Ag3Zn2Al2 in P-1 by DFT-r2SCAN => EFG Vzz (Zn) -1.74 ×10²¹ V/m², EFG asymmetry parameter η at the Zn site 0.91, magnitude of e²qQ/h at the Zn site 5.12 MHz, Zn NQR frequency ν_NQR (highest line) 1.38 MHz, EFG Vzz (Al) -1.42 ×10²¹ V/m², EFG asymmetry parameter η at the Al site 0.55